cubic Ca1 La1 Ni4 in F4̄3m, #216, (111) slab, another cut, no spin by r²SCAN+rVV10 -> E_surf 1.4 J/m2